Simulation summary

Calculations on TaWAl₁₀ [P312] with AM05 (remark: doubtful: it includes the strain energy of another functional's geometry) yield a ΔE_f of -0.17 eV per atom. Calculations on Hf₃NbCN₃ [Amm2] with WC (remark: doubtful: it includes the strain energy of another functional's geometry) yield a ΔE_f of -1.76 eV per atom. Calculations on PbZn₃S₂Se₂ [Pmm2] with r2SCAN+rVV10 (remark: doubtful: it includes the strain energy of another functional's geometry) yield a ΔE_f of -0.73 eV per atom. Calculations on CeRuBiO [P4/nmm] with PBEsol yield a ΔE_f of -1.39 eV per atom. Calculations on KRb2Ag3O6 [C2/m] (C2/m order with 67% unlike pairs) with HSE06 yield a ΔE_f of -0.54 eV per atom. Calculations on MgCdSn4O6 [Pm] with r²SCAN (remark: doubtful: it includes the strain energy of another functional's geometry) yield a ΔE_f of -1.53 eV per atom. Calculations on K₃Tl₂Br₅ [I4/mmm] with MS0 (remark: doubtful: it includes the strain energy of another functional's geometry) yield a ΔE_f of -1.54 eV per atom. With r²SCAN, we obtain for Co₃Ir₂Si₅ [P4/mmm] a ΔE_f of -0.31 eV per atom.